Calculated properties

Within r2SCAN, a Zn atom (bonded to 4 O; 4.00 Å from the defect) at interstitial H (charge +1; as a hydroxyl; nearest metals Zn at 2.5 Å, In at 2.7 Å, Zn at 2.7 Å, In at 2.8 Å and Ga at 3.1 Å) in amorphous InGaZnO_x (In/Ga/Zn molar ratio 2/3/1) (remark: not checked against measurements; a learned potential made the glass; includes a lasting rearrangement of the glass; without the cell's charged background, about 0.2 eV higher per unit of positive charge; with the core hole its sign may differ) is found to have an initial-state Zn 1s core-level binding energy shift relative to the Zn average in the defect-free film of 0.33 eV and an initial-state Zn 1s core-level binding energy shift relative to the same atom in the defect-free structure of 0.31 eV.
the homogeneous gas-phase protolytic reaction between Nb(CH3O)Cl4 and CH3OH producing Nb(CH3O)2Cl3 and HCl was studied in CCSD(T)//ωB97X-D3(BJ) (remark: the same calculation in ωB97M-V missed its lab check on transition metals' reaction enthalpies), where its ΔH_rxn at 298 K equals -32.3 kJ mol⁻¹.
Within r2SCAN+rVV10, P21/c HfO2 with 6.25% of the cations replaced by La, charge-balanced by O vacancies at 1.56% site concentration (lattice-matched to the polar phase's (001) plane under 0% biaxial strain, own minimum-energy orientation, cation disorder from a single Hf30La2O63 SQS) is found to have a monoclinic cell angle of 98.2 deg, a volume per cation of 34.56 Å^3 and an in-plane film stress, averaged over the two in-plane directions (tensile > 0) of -0.8 GPa.
Within r2SCAN, interstitial W in monoclinic hafnium(IV) oxide (spin-polarized, total moment 1 μB at charge state -1 and 0 μB at charge state -2) (remark: such values missed their lab check) is found to have a reorganization energy in charge state -1, from the optimized geometry of charge state -2 of 0.77 eV, a Huang–Rhys factor S for relaxation in charge state -1 from the geometry of charge state -2 of 33, an accepting-mode phonon energy ħΩ for charge state -1, along the -1/-2 configuration coordinate of 16 meV, a reorganization energy in charge state -2, from the optimized geometry of charge state -1 of 0.82 eV, a Huang–Rhys factor S for relaxation in charge state -2 from the geometry of charge state -1 of 36 and an accepting-mode phonon energy ħΩ for charge state -2, along the -1/-2 configuration coordinate of 17 meV.
Within RPBE on r2SCAN+rVV10 geometries, single Hf atom on free-standing ML 1H-MoTe2 with one empty Te column (remark: not checked against measurements; the saddle is unconfirmed; a trap on the path costs more to leave; leaving the opening costs more) is found to have an activation energy for penetration of the sheet from the site where it lands of 0.84 eV.
Within RPBE, boundary diffusion of Pd in hcp Ru along the (11-22)[1-100] symmetric tilt boundary (remark: the same calculation in r2SCAN missed its lab check) is found to have an E_segr vs the solute in its ground-state site in bulk Ru (<0 = bound) of -0.24 eV.
Within HSE06 on r2SCAN+rVV10 geometries, a bilayer of GaSe-type GaInSe2 (Se-Ga-In-Se from the bottom) on GaSe-type GaInSe2 (Se-In-Ga-Se from the bottom) in AbbA CbbC stacking (sites labeled bottom to top, uppercase for anions and lowercase for cations) (remark: not checked against measurements) is found to have a valence-band maximum (VBM) energy referenced to the upper vacuum level, at a fraction 0.14 of the path from Γ to K of -6.192 eV, a share of the VBM partial charge density in layer 1 from the bottom of 50 %, a share of the VBM partial charge density in layer 2 from the bottom of 50 %, a vacuum-aligned CBM at the Gamma point (top-side vacuum reference) of -4.332 eV, a wavefunction weight on layer 1 from the bottom at the conduction band edge Ec of 50 % and a wavefunction weight on layer 2 from the bottom at the conduction band edge Ec of 50 %.
Within HISS, the near-interfacial N_Si defect with H incorporated in Si3N4-on-Si(001) (d_int = 4.3 Å (in Si, from interface #1)) (remark: one site in one model; not checked against measurements) is found to have a hydrogen binding energy (positive when bound, relative to the free atom) for a charge-conserving reaction at q = +1 of 2.04 eV and an E_bind (isolated H atom reference, EF = E_VBM(Si), > 0 if bound) of 2.58 eV.
A C atom (bonded to 3 H and C; one of 4 alike) of intact adsorbed Hf(OEt)4 on SiO2 (amorphous, 4.1 surface OH per nm²) (adsorbed at an areal density of 0.34/nm²) was studied in r2SCAN+rVV10 (remark: one small patch, and a learned potential made the glass; the surface is metastable, as it has a lower form; at best metastable, as a reacted form is lower), where its r(C-H) equals 1.09 Å, its length of the C–C bond equals 1.51 Å and its height relative to the topmost heavy atom of the surface before adsorption equals 0.1 Å.
Within RPBE, ZrSi2 (zirconium disilicide) (No. 63) (C49 structure, axes c < a < b, in tension along [100], other stresses relaxed) (remark: the same calculation in r2SCAN missed its lab check; in r2SCAN an instability sets in before the peak) is found to have a theoretical tensile strength, taken at the first true-stress peak of 22.0 GPa.
Within ωB97M-V/SMD//B3LYP-D4, the aqueous oxidation of the Si-Si bond of SiH3-SiH3 (a cluster model of silicon) by H2O2 with H3O⁺ (3 extra waters included explicitly, relative to the preassociated etchant at 1 M, single-step oxidation path) (remark: this method missed its lab check) is found to have a decadic logarithm of the Eyring–Polanyi rate per bond in s⁻¹ at 25 °C with the pre-formed etchant complex at 1 mol dm⁻³ of -10.4.
Within r2SCAN+rVV10, Co_3 on a bare (110)-oriented rutile TiO2 substrate (energetically preferred flat adsorption geometry) (remark: an atom lies within the surface; the lowest form lies wholly beneath the top layer; depends on the slab's thickness) is found to have a minimum Co–Co distance within the cluster of 3.00 Å, a shortest interatomic distance to O in the surface of 1.97 Å, a Q_Bader of the cluster of 2.91 e, a μ_spin(cluster), Hirshfeld of 2.0 μB and a metal–support adhesion energy of the whole cluster, with the free cluster held in its adsorbed shape (positive if bound) of 7.86 eV.
An O atom (bonded to 3 In; 2.91 Å from the defect) at an O vacancy with one H 2.2 Å away (charge -1; as H on metal; the missing O was bonded to 3 In and 1 Ga; the metals nearest to the vacant site are Ga at 1.6 Å, In at 2.2 Å, In at 2.5 Å, In at 2.5 Å and Ga at 3.4 Å) in amorphous InGaZnO_x (In/Ga/Zn molar ratio 2/1/2) was studied in HSE06 on r2SCAN geometries (remark: such values missed their lab check; a learned potential made the glass; it may ionize in a larger cell; metals trap two of the electrons, and in HSE06 such forms are almost never as stable as charge +1), where its ¹⁷O quadrupolar coupling constant C_Q equals 6.30 MHz.
A C atom (bonded to 3 H and N; C-N 1.49 Å; one of 7 alike) of intact adsorbed Sn(NMe2)4 on bare β-Si3N4(0001) (coverage 0.67 per nm²) was studied in r2SCAN on r2SCAN+rVV10 geometries (remark: the surface is metastable, as it has a lower form), where its C Bader charge (ground state) equals 0.32 e, its q_Bader(C) with the core hole (hole charge included) equals -0.80 e, its core-hole-induced increase in the adsorbate's Bader electron count (overestimates CT) equals 0.18 and its initial-state ΔBE(C 1s) range across like atoms (max − min) equals 1.03 eV.
the homogeneous gas-phase protolytic reaction between GeH3F and HF producing GeH2F2 and H2 was studied in ωB97M-V//ωB97X-D3(BJ) (remark: this method missed its lab check on activation energies), where its enthalpy barrier at 298 K with respect to the free reactants on the singlet potential energy surface equals 123.6 kJ mol⁻¹.
Within r2SCAN+rVV10//rev-vdW-DF2, the reaction N2O* → N2* + O* on Rh(111) precovered with 1.3 hfac per nm² (1.57 nm² cell, hfac: hexafluoroacetylacetonate) (remark: the same calculation in rev-vdW-DF2 missed its lab check on clean surfaces' barriers; the slab's lower magnetic state isn't used; the clean surface's cell may differ in width) is found to have a TS energy shift, covered minus clean surface, gas-referenced of 0.00 eV.
free-standing defect-free graphene with one Na adatom, at 4% biaxial tensile strain was studied in RPBE on r2SCAN+rVV10 geometries (remark: not checked against measurements), where its activation energy for penetration of the sheet from the site where it lands equals 12.15 eV.
Within r2SCAN ΔSCF, a Ti atom (bonded to 6 N at 2.05 to 2.13 Å; 3.1 Å from the defect's centre; 2.1 Å into the electrode from the electrode's outer plane against the amorphous HfO2) at interstitial H (1.0 Å outside the electrode's outer plane against the amorphous HfO2) in a stack of a-HfO2/a-SiO2 between TiN(001) electrodes with 1.7 extra O atoms per nm² (remark: atoms' shifts narrowly missed their lab check; one small model of the interface; the stack has a lower, rebuilt form) is found to have a Ti 2p3/2 XPS peak position in binding energy (EF = 0, calibrated to one measured peak) of 455.22 eV and a Ti 2p core-level shift (CLS) referenced to the mean binding energy within the electrode in the absence of the defect of 0.09 eV.
Within r2SCAN, an O atom (bonded to 2 In, 1 Ga and 1 Zn; 3.70 Å from the defect) at an O vacancy holding one H (charge +1; as H on metal; the missing O was bonded to 2 In, 1 Ga and 1 Zn; nearest metals Ga at 1.6 Å, Zn at 2.1 Å, In at 2.4 Å, In at 2.5 Å and Ga at 3.2 Å) in amorphous InGaZnO_x (In/Ga/Zn molar ratio 4/1/1) (remark: such values missed their lab check; a learned potential made the glass) is found to have a ¹⁷O quadrupolar coupling constant C_Q of -1.61 MHz and a quadrupolar asymmetry parameter ηQ of 0.10.
gaseous TiCp2 (name: bis(cyclopentadienyl)titanium) was studied in binary-encounter-Bethe (BEB) theory on Hartree-Fock orbitals with an ωB97M-V threshold (remark: not checked against measurements), where its electron-impact TICS at 8 eV equals 0.213 Å², its electron-impact TICS at 10 eV equals 1.29 Å², its electron-impact TICS at 12 eV equals 3.01 Å², its electron-impact TICS at 15 eV equals 5.46 Å², its electron-impact TICS at 20 eV equals 10.6 Å² and its electron-impact TICS at 30 eV equals 18.2 Å².
Within PBEsol on HSE06 geometries, Fe on Ga's site next to Li on Ga's site in beta-Ga2O3 (C2/m) (charge +1, spin 3, on the Ga site with 4 O at a mean 1.84 Å and the Ga site with 6 O at a mean 2.00 Å, about C1 symmetry, nucleus: O with 2 Ga at 1.90 to 2.02 Å and 1 Li at 1.95 Å, 4.61 Å from the atom with the most spin) (remark: not a gapped ground state in this method) is found to have an isotropic ¹⁷O HFCC of -5.29 MHz, an A_dip(¹⁷O) (A∥ = A_iso + 2A_dip) of -16.0 MHz, an e²qQ/h for ¹⁷O of -7.91 MHz and a net spin within the atom's Voronoi cell of 0.634 electrons.
monoclinic (P21/c) Hf0.5Zr0.5O2 with Y on 12.5% of the cation sites and compensating vacancies on 3.12% of the O sites (clamped to the polar phase's (111) plane at +2% biaxial strain, in its own lowest orientation, one quasi-random Hf14Zr14Y4O62 cell) was studied in PBEsol (remark: not checked against measurements; the polar phase is strongly distorted), where its energy referenced to the polar Pca21 film equals 7.7 meV per formula unit.
Within G0W0@ωB97X-D3(BJ)//ωB97X-D3(BJ), gaseous SnClBr3 (name: tribromochlorotin) is found to have an ionization energy of occupied level 1, counted from the highest, degenerate levels grouped of 11.3 eV.
An O atom (bonded to 2 In and 2 Zn; 3.45 Å from the defect) at interstitial H (charge -1; as a hydroxyl; nearest metals Zn at 2.2 Å, In at 2.4 Å, In at 2.5 Å, In at 2.7 Å and In at 3.1 Å) in amorphous oxide of In and Zn in the atomic ratio 5:1 was studied in HSE06 on r2SCAN geometries (remark: such values missed their lab check; a learned potential made the glass; the structure isn't a minimum in HSE06; it may ionize in a larger cell; metals trap two of the electrons, and in HSE06 such forms are almost never as stable as charge +1; includes a lasting rearrangement of the glass), where its ¹⁷O quadrupolar coupling constant C_Q equals 2.61 MHz.